DFT results

When the etch step CCl4(g) → CCl3 (on 1 Ge) + Cl (on 1 Ge) (CCl4 breaking its C-Cl bond) on adsorbate-free Ge(100)-p(2×2), buckled dimers (1.28 nm² cell) is calculated with RPBE//r²SCAN+rVV10 (remark: not checked against measurements), the adsorption energy before reaction (negative if bound) is 0.31 eV and the energy of the product relative to the separated reactants is -1.70 eV.
When rock-salt HfN (r2SCAN structure) is calculated with LAK + Boltzmann transport with a constant mean free path (remark: not checked against measurements), the transverse orbital magnetoresistance Δρ/ρ at Bλ = 100 T nm (averaged over three axes) is 0.47 %, the transverse orbital magnetoresistance Δρ/ρ at Bλ = 1000 T nm (averaged over three axes) is 8.2 %, the orbital Δρ/ρ (B ∥ I, three-axis average, Bℓ = 100 T nm) is 0.27 % and the orbital Δρ/ρ (B ∥ I, three-axis average, Bℓ = 1000 T nm) is 2.7 %.
We ran r²SCAN+rVV10 on a freestanding (101)-oriented HfO2 thin film 8 cation layers thick, cut from the ferroelectric orthorhombic Pca2_1 phase (polar axis c, with 3 HF taken up on each face per 36 Å² cell) (remark: not checked against measurements; it may have no barrier to the lower form; only metastable) and found that its mean bond length of F bound to 1 cation (at the polarization's negative face) is 2.02 Å, its mean Bader charge of F bound to 1 cation (at the polarization's negative face) is -0.74 e, its average M–FH bond length for FH attached to 1 metal center at the P− surface is 2.2 angstrom, its average Bader charge of FH coordinated to 1 cation on the negatively polarized surface is -0.01 e, its average metal–oxygen bond distance for O bonded to 3 cations at the negatively poled surface is 2.10 angstrom and its avg. O Bader charge (bound to 3 cations, negative polar face) is -1.31 e.
When Si(OEt)4 adsorbed on hydroxylated anatase TiO2(001), with 4.7 terminal OH per nm² (coverage 0.78 per nm², intact) is calculated with rev-vdW-DF2//r²SCAN+rVV10 (remark: not checked against measurements; the real surface's reconstruction is left out), the E_slab+ads − E_slab − E_ads,free is -1.27 eV.